DFT results

zinc-blende boron nitride, Mn at the B position (Mn$_\text{B}$) / the study of a defect (r²SCAN, against HSE06's band edges) / defect's formation energy in mid-gap, under the growth that favours it 5.68 eV
Bi4Te3Se3 (R3m), interstitial O / the study of a defect (r²SCAN+rVV10, against HSE06's band edges) / defect's formation energy in mid-gap, under the growth that favours it 1.39 eV / interstitial's formation energy in mid-gap, from its element -0.54 eV